DFT results

DFT-PBEsol predicts that a (110) slab of YInBi2 (space group No. 123) (film thickness 5.9 Å) has a density of electronic states g(E) within roughly 0.2 eV on either side of the Fermi level of 0.547 states/eV per atom.
DFT-PBEsol gives Hf3NbN4 (space group No. 166) a density of electronic states g(E) within roughly 0.2 eV on either side of the Fermi level of 0.338 states/eV per atom, a G_VRH of 167.9 GPa, a VRH Young's modulus of 423.0 GPa, an elastic tensor component C11 of 502.6 GPa, an elastic tensor component C12 of 158.1 GPa and an elastic tensor component C13 of 217.6 GPa.